Calculated properties

DFT-PBEsol gives NiRuTi$_{2}$Ge$_{2}$ [Pmn2$_{1}$, No. 31] a volume of 14.3 Å³/atom. r2SCAN+D3(BJ)-ATM gives Al$_{5}$CuY$_{3}$ [P$\bar{6}$2m, No. 189] a volume of 20.0 Å³/atom.